amorphous ZrO2 on amorphous Al2O3, O atom (bonded to 3 Zr at 2.04 to 2.30 Å; 1.7 Å from the defect's centre; 5.6 Å into the amorphous ZrO2 from the interface) at an O vacancy (charge +2; 5.6 Å into the amorphous ZrO2 from the interface) in a stack | HSE06 (remark: one small model of the interface; includes a wider rearrangement of the stack) | intrinsic-atomic-orbital (IAO) charge of O (ground state): -0.83 e
Hf0.5Zr0.5O2/SiO2 on Si(001), O atom (bonded to 3 Zr at 2.04 to 2.48 Å and 1 Hf at 2.07 Å; 0.2 Å from the defect's centre; 2.7 Å into the amorphous Hf0.5Zr0.5O2 from the SiO2/Hf0.5Zr0.5O2 interface nearest the channel's lower face) at an O vacancy (charge +2; 2.8 Å into the amorphous Hf0.5Zr0.5O2 from the SiO2/Hf0.5Zr0.5O2 interface nearest the channel's lower face) in a stack | HSE06 (remark: one small model of the interface; atoms move off their sites; the defect has rebonded away from its first site) | intrinsic-atomic-orbital (IAO) charge of O (ground state): -0.81 e
Al2O3/cation-terminated In0.5Ga0.5As(001), O atom (bonded to 3 Al at 1.78 to 1.87 Å; 2.9 Å from the defect's centre; 2.3 Å into the amorphous Al2O3 from the interface) at a Ga dangling bond (backed by two As and one O) with added OH (charge 0; 0.2 Å into the amorphous Al2O3 from the interface) in a stack | HSE06 (remark: one small model of the interface; the alloy is an ordered stand-in) | intrinsic-atomic-orbital (IAO) charge of O (ground state): -0.90 e
amorphous HfO2 on amorphous Al2O3, O atom (bonded to 3 Hf at 2.04 to 2.16 Å; 5.1 Å from the defect's centre; 5.8 Å into the amorphous HfO2 from the other interface) at an O vacancy (charge -2; spin moment 2 μB; 5.1 Å into the amorphous HfO2 from the interface) in a stack | HSE06 (remark: one small model of the interface; includes a wider rearrangement of the stack) | intrinsic-atomic-orbital (IAO) charge of O (ground state): -0.79 e
HfSiO4/Si(001) stack, O atom (bonded to 2 Si at 1.65 Å with an angle of 143°; 1.7 Å from the defect's centre; at the interface) at a Si dangling bond (backed by two Si and one O) (charge 0; spin moment 1 μB; 0.6 Å into the Si from the interface) in a stack | HSE06 (remark: one small model of the interface) | intrinsic-atomic-orbital (IAO) charge of O (ground state): -0.89 e
a-ZrO2/a-SiO2 stack, O atom (bonded to 1 Si at 1.64 Å and 2 Zr at 2.13 to 2.23 Å; 4.9 Å from the defect's centre; 0.1 Å into the amorphous ZrO2 from the interface) at an O vacancy (charge +1; spin moment 1 μB; 2.8 Å into the amorphous ZrO2 from the interface) in a stack | HSE06 (remark: one small model of the interface; includes a wider rearrangement of the stack; atoms move off their sites) | intrinsic-atomic-orbital (IAO) charge of O (ground state): -0.86 e
a-HfO2/a-In2O3 stack, O atom (bonded to 2 In at 2.11 to 2.16 Å and 2 Hf at 2.20 to 2.25 Å; 2.4 Å from the defect's centre; 0.2 Å into the amorphous In2O3 from the interface) at an O vacancy (charge 0; 1.3 Å into the amorphous In2O3 from the interface) in a stack | HSE06 (remark: one small model of the interface) | intrinsic-atomic-orbital (IAO) charge of O (ground state): -0.81 e
a-Hf0.5Zr0.5O2/a-SiO2 stack, O atom (bonded to 1 Si at 1.60 Å and 1 Hf at 2.00 Å with an angle of 101°; 2.3 Å from the defect's centre; 1.4 Å into the amorphous SiO2 from the interface) at interstitial H (charge -1; 2.5 Å into the amorphous SiO2 from the interface) in a stack | HSE06 (remark: one small model of the interface) | intrinsic-atomic-orbital (IAO) charge of O (ground state): -0.86 e